DFT results

Li2IrGa (F-43m) | r2SCAN | total magnetic moment per atom 0.00 μB per atom
La6RuPt (P21/m) | r2SCAN | density 7.36 g/cc | energy above the lowest-energy combination of other phases 23 meV/atom | cohesive energy 4.92 eV/atom | Fermi-level density of states 1.02 per eV per atom